Computed values

Co2O(PO4) (C2/c)
functional: r2SCAN+U
energy above hull: 20 meV/atom
density: 4.39 g/cm³

CaN2Br2 (C2/m)
functional: r2SCAN+rVV10
mean electron mass: 1.10 m_e